{"formula": "pristine W(110)", "case": "reaction LaCp3 → C15H14La* + H* (by C-H scission; LaCp3 = tris(cyclopentadienyl)lanthanum) at a full inhibitor layer of aniline (bound by aniline → C6H6N* + ½ H2; 2.7 per nm²), 10 Pa gas pressure, 1.48 nm² cell", "xc": "transition-state theory on rev-vdW-DF2//r2SCAN+rVV10", "remark": "not checked against measurements; an unconfirmed saddle; assumes that the H is carried off; the inhibitors move aside, over an unknown barrier; with estimated vibrations", "log10 of the net rate per site in s⁻¹ at 150 °C, ignoring competing reactions": -4.2, "log10 of the net rate per site in s⁻¹ at 250 °C, ignoring competing reactions": -3.9, "log10 of the net rate per site in s⁻¹ at 350 °C, ignoring competing reactions": -3.7}
{"formula": "amorphous SiO2 film surface with an areal OH density of 4.1/nm²", "case": "reaction O-[C3H9Si]* + Mn(iPr-amd)2 → O-Mn(iPr-amd)* + [C3H9Si]iPr-amd (Mn(iPr-amd)2 = bis(N,N'-diisopropylacetamidinato)manganese) at a full inhibitor layer of (dimethylamino)trimethylsilane (bound by SiMe3(NMe2) + H* → SiC3H9* + C2H7N; 2.8 per nm²), 10 Pa gas pressure, 1.45 nm² cell", "xc": "transition-state theory on ωB97M-V//r2SCAN+rVV10", "remark": "not checked against measurements; a higher saddle may lie on the way; an unconfirmed saddle; one patch of a glass that a learned potential made; the slab has a lower form; with estimated vibrations", "log10 of the net rate per site in s⁻¹ at 150 °C, ignoring competing reactions": -33.1, "log10 of the net rate per site in s⁻¹ at 250 °C, ignoring competing reactions": -28.1, "log10 of the net rate per site in s⁻¹ at 350 °C, ignoring competing reactions": -24.7}
{"formula": "OH-terminated disordered RuO2 layer on Ru(0001) at 3.8 OH/nm², modelling native ruthenium oxide", "case": "reaction O-H* + Mo(NMe2)4 → O-Mo(NMe2)3* + HNMe2 (Mo(NMe2)4 = tetrakis(dimethylamido)molybdenum), 10 Pa gas pressure, 1.57 nm² cell", "xc": "transition-state theory on optB88-vdW//r2SCAN+rVV10", "remark": "r2SCAN+rVV10 missed its lab check on sticking probabilities; a lower path may exist; includes a change of the surface's moments; includes a rearrangement of the surface; its electronic state is in doubt; one patch of a glass that a learned potential made", "log10 of the net rate per site in s⁻¹ at 150 °C, ignoring competing reactions": 4.2, "log10 of the net rate per site in s⁻¹ at 250 °C, ignoring competing reactions": 4.1, "log10 of the net rate per site in s⁻¹ at 350 °C, ignoring competing reactions": 4.1, "log10 of the net rate per site in s⁻¹ at 450 °C, ignoring competing reactions": 4.1}
{"formula": "monoclinic HfO2(-111) hydroxylated to 2.3 OH/nm² at terminal sites and 2.3 OH/nm² at bridging sites", "case": "reaction O-H* + MoO2Cl2 → O-MoO2Cl* + HCl at a full inhibitor layer of butanethiol (bound by BuSH + OH* → C4H9S* + H2O; 3.8 per nm²), less one molecule per cell,, 10 Pa gas pressure, 1.31 nm² cell", "xc": "transition-state theory on r2SCAN+rVV10", "remark": "not checked against measurements; from a constrained structure, not a true saddle; with estimated vibrations", "log10 of the net rate per site in s⁻¹ at 250 °C, ignoring competing reactions": -1.9, "log10 of the net rate per site in s⁻¹ at 400 °C, ignoring competing reactions": 1.8, "log10 of the net rate per site in s⁻¹ at 550 °C, ignoring competing reactions": 2.4}
{"formula": "amorphous Al2O3 film surface with an areal OH density of 7.2/nm²", "case": "reaction MoCl5 → MoCl4* + Cl* at a full inhibitor layer of benzoic acid (bound by PhCOOH + OH* → C7H5O2* + H2O; 4.5 per nm²), 10 Pa gas pressure, 1.11 nm² cell", "xc": "transition-state theory on r2SCAN+rVV10", "remark": "not checked against measurements; from a constrained structure, not a true saddle; one patch of a glass that a learned potential made; the final products' energy is unknown; the slab has a lower form; with estimated vibrations", "log10 of the net rate per site in s⁻¹ at 250 °C, ignoring competing reactions": -42.5, "log10 of the net rate per site in s⁻¹ at 400 °C, ignoring competing reactions": -33.5, "log10 of the net rate per site in s⁻¹ at 550 °C, ignoring competing reactions": -27.8}
{"formula": "bare cubic TaN(100), distorted", "case": "reaction Hf(NEtMe)4 → C12H31HfN4* + H* (by C-H scission, with the H going to the surface's N; Hf(NEtMe)4 = tetrakis(ethylmethylamido)hafnium), 1.54 nm² cell, gas at 10 Pa", "xc": "transition-state theory on optB88-vdW//r2SCAN+rVV10", "remark": "r2SCAN+rVV10 missed its lab check on sticking probabilities; a structure isn't fully relaxed; its electronic state is in doubt; the ideal slab's distortion is peculiar to this cell; with estimated vibrations", "log10 of the net rate per site in s⁻¹ at 150 °C, ignoring competing reactions": 1.4, "log10 of the net rate per site in s⁻¹ at 250 °C, ignoring competing reactions": 3.4, "log10 of the net rate per site in s⁻¹ at 350 °C, ignoring competing reactions": 3.9, "log10 of the net rate per site in s⁻¹ at 450 °C, ignoring competing reactions": 3.9}
{"formula": "bare (001) face of TiSi2 in the C54 structure (Strukturbericht notation)", "case": "reaction Ru(C6H6)(chd) → C12H13Ru* + H* (by C-H scission; Ru(C6H6)(chd) = (benzene)(1,3-cyclohexadiene)ruthenium), 10 Pa gas pressure, 1.57 nm² cell", "xc": "transition-state theory on r2SCAN+rVV10", "remark": "this method missed its lab check on sticking probabilities; a higher saddle may lie on the way; assumes that the H is carried off; the adsorbed molecule has a nearly broken bond; the slab has a lower form", "log10 of the net rate per site in s⁻¹ at 150 °C, ignoring competing reactions": 4.2, "log10 of the net rate per site in s⁻¹ at 250 °C, ignoring competing reactions": 4.2, "log10 of the net rate per site in s⁻¹ at 350 °C, ignoring competing reactions": 4.1, "log10 of the net rate per site in s⁻¹ at 450 °C, ignoring competing reactions": 4.1}
{"formula": "a-MoO3 surface (4.1 OH nm⁻²) representing the native oxide of molybdenum", "case": "reaction O-H* + Ru(EtCp)2 → O-Ru(EtCp)* + EtCpH (Ru(EtCp)2 = bis(ethylcyclopentadienyl)ruthenium) at a full inhibitor layer of 3-hexyne (bound by hexyne + H* → C6H11*; 2.7 per nm²), less one molecule per cell,, 10 Pa gas pressure, 1.46 nm² cell", "xc": "transition-state theory on rev-vdW-DF2//r2SCAN+rVV10", "remark": "not checked against measurements; an unconfirmed saddle; one patch of a glass that a learned potential made; the separated products may be too high; with estimated vibrations", "log10 of the net rate per site in s⁻¹ at 150 °C, ignoring competing reactions": -18.0, "log10 of the net rate per site in s⁻¹ at 250 °C, ignoring competing reactions": -14.8, "log10 of the net rate per site in s⁻¹ at 350 °C, ignoring competing reactions": -12.6}